Calculated properties

Ge₇S₂Se₂Te₃ (R-3m); GGA-PBEsol; bulk modulus B_0: 63 GPa
AlGa₂NAs₂ (Cm); GGA-PBEsol; bulk modulus B_0: 90 GPa
CaZrP2O8 (C2/m); MACE-MPA-0+D3(BJ) (machine-learned potential); bulk modulus B_0: 62 GPa
AgLaOSe (P4/nmm); MACE-MPA-0 (machine-learned potential); bulk modulus B_0: 68 GPa